Computed values

Al substituting for Co at the Σ5 (310)[001] symmetric tilt grain boundary in fluorite CoSi2, 1.12 solute atoms per nm² by DFT-r2SCAN (remark: not checked against measurements; a lower structure may exist) => segregation energy from the same sort of site in bulk CoSi2 (negative if bound) at the most stable site -2.25 eV